{"compound": "rutile (TiO₂)", "system": "P on the O site, on 1 of 16 sublattice sites", "method": "DFT-PBEsol", "unit cell dimension a [angstrom]": 4.680, "cell parameter along the c axis [angstrom]": 2.989, "average distance from the impurity site to the 3 nearest atoms [angstrom]": 2.356, "relative change in volume per atom [%]": 5.397}
{"compound": "Sb2SeTe2", "space_group": "R3m", "system": "sheet, 2 layers", "method": "r2SCAN+D3(BJ)", "remark": "doubtful", "conduction band minimum below the vacuum level [eV]": 4.07}
{"compound": "β-Ag₂Te (010) surface", "system": "film 4.5 angstroms in thickness", "method": "DFT-PBE", "ionization potential [eV]": 4.29}
{"compound": "Zr4S4TeSe3", "system": "sheet", "method": "DFT-r2SCAN", "conduction band minimum below the vacuum level [eV]": 5.25}
{"compound": "delta′-NbN", "system": "Bi on the Nb site, on 1 of 18 sublattice sites", "method": "DFT-r2SCAN", "density of states N(E) averaged over approximately E_F ± 0.4 eV [states/eV per atom]": 0.216}
{"compound": "HfZr2GeO8", "space_group": "Pm", "system": "Sc substituting for Zr (site 1 of 2), 1 in 4", "method": "MACE-MPA-0 (machine-learned potential)", "remark": "doubtful", "energy of substitution [eV]": 1.44}
{"compound": "InGaS₂", "space_group": "No. 156", "system": "2D sheet, 1 layer thick", "method": "PBE+D2", "remark": "doubtful", "ionization potential [eV]": 6.22}
{"compound": "LiPd₂Sn", "space_group": "No. 225", "method": "DFT-r2SCAN", "density of states N(E) averaged over approximately E_F ± 0.2 eV [states/eV per atom]": 0.380, "average v_F [10⁵ m/s]": 9.125}
{"compound": "Zn₂SiO₄ (010) surface", "space_group": "No. 55", "system": "film 4.7 angstroms in thickness", "method": "r2SCAN+D3(BJ)", "ionization potential [eV]": 5.23}
{"compound": "CuInS₂", "space_group": "No. 40", "experimental value": "CuInS2 (roquesite, chalcopyrite type, I-42d): density = 4.74 g/cm³ (from X-ray cell)", "method": "DFT-PBEsol", "mass per unit volume [g/cm³]": 4.846, "mean nearest-neighbor separation [angstrom]": 2.323, "unit cell dimension a [angstrom]": 7.759, "lattice parameter b [angstrom]": 7.765, "cell parameter along the c axis [angstrom]": 11.03, "mean Cu–neighbor distance (4 nearest neighbors) [angstrom]": 2.292}
{"compound": "HfNb₂CN₂ (001) surface", "space_group": "No. 71", "system": "film 9.4 angstroms in thickness", "method": "DFT-PBEsol", "E_surf [J m-2]": 2.27}
{"compound": "La3Rh3Sn2Sb", "space_group": "Amm2", "method": "DFT-PBE", "formation energy from the elements [eV atom⁻¹]": -0.89}